Calculated properties

## PbTi3O7 (P21/m)
r2SCAN with the gap of HSE06, with independent particles results
thin-film extinction coefficient (k) at λ = 532 nm: 0.00
thin-film refractive index (n) at λ = 532 nm: 2.43

## Ba3F2In2O5 (I4/mmm)
r2SCAN with the gap of HSE06, with independent particles results
thin-film extinction coefficient (k) at λ = 532 nm: 0.00
thin-film refractive index (n) at λ = 532 nm: 1.90

## indium tellurate (P321)
r2SCAN with the gap of HSE06, with independent particles results
thin-film extinction coefficient (k) at λ = 532 nm: 0.00
thin-film refractive index (n) at λ = 532 nm: 1.99

## spinel Y2CdS4 (Fd-3m)
r2SCAN with the gap of HSE06, with independent particles results
thin-film extinction coefficient (k) at λ = 532 nm: 0.04
thin-film refractive index (n) at λ = 532 nm: 2.50

## calcium nitride (R-3c)
r2SCAN with the gap of HSE06, with independent particles results
thin-film extinction coefficient (k) at λ = 532 nm: 0.21
thin-film refractive index (n) at λ = 532 nm: 2.73

## Ba4InO8Sb (Cmmm)
r2SCAN with the gap of HSE06, with independent particles results
thin-film extinction coefficient (k) at λ = 532 nm: 0.00
thin-film refractive index (n) at λ = 532 nm: 1.99

## ordered Sr0.5Ca0.5TiO3 (Pmc21)
r2SCAN with the gap of HSE06, with independent particles results
thin-film extinction coefficient (k) at λ = 532 nm: 0.00
thin-film refractive index (n) at λ = 532 nm: 2.29

## Ba8Ti3Nb4O24 (P3m1)
r2SCAN with the gap of HSE06, with independent particles results
thin-film extinction coefficient (k) at λ = 532 nm: 0.00
thin-film refractive index (n) at λ = 532 nm: 2.23

## sulvanite Cu3NbTe4 (P-43m)
r2SCAN with the gap of HSE06, with independent particles results
thin-film extinction coefficient (k) at λ = 532 nm: 0.31
thin-film refractive index (n) at λ = 532 nm: 4.38

## Aurivillius-phase strontium bismuth titanate (Cmc21)
r2SCAN with the gap of HSE06, with independent particles results
thin-film extinction coefficient (k) at λ = 532 nm: 0.00
thin-film refractive index (n) at λ = 532 nm: 2.40

## potassium tellurite (P-3)
r2SCAN with the gap of HSE06, with independent particles results
thin-film extinction coefficient (k) at λ = 532 nm: 0.00
thin-film refractive index (n) at λ = 532 nm: 1.74

## O5Pb2Te (C2/c)
r2SCAN with the gap of HSE06, with independent particles results
thin-film extinction coefficient (k) at λ = 532 nm: 0.00
thin-film refractive index (n) at λ = 532 nm: 2.37